| Crystal | System | Method | Remark | Initial-state O 1s binding energy relative to the average for oxygen in the defect-free film [eV] | O 1s BE shift (initial state only, same atom, defective minus pristine) [eV] |
|---|---|---|---|---|---|
| low-density amorphous InGaZnO₄ (5.53 g/cm³) | O atom (bonded to 1 In, 1 Ga and 1 Zn; 3.79 Å from the defect) at an O vacancy holding one H (charge +1; as H on metal; the missing O was bonded to 1 In, 1 Ga and 1 Zn; nearest metals Zn at 1.9 Å, In at 2.1 Å, Ga at 2.7 Å, Zn at 3.4 Å and Zn at 3.4 Å) | r2SCAN | not checked against measurements; a learned potential made the glass; includes a lasting rearrangement of the glass; without the cell's charged background, about 0.2 eV higher per unit of positive charge; with the core hole its sign may differ | -0.17 | -0.16 |